Calculated properties

diamond cubic Si (space group Fd-3m), (311)-oriented surface, film thickness: 13.1 Å, termination: H / LAK / ionization potential (IP): 5.13 eV
Mn<sub>2</sub>AlO<sub>6</sub>, (10-10) film, approximately 8 Å thick, indexed in the ordered unit cell, with Cr on the outermost Mn sites / r2SCAN (remark: doubtful) / ionization potential (IP): 7.81 eV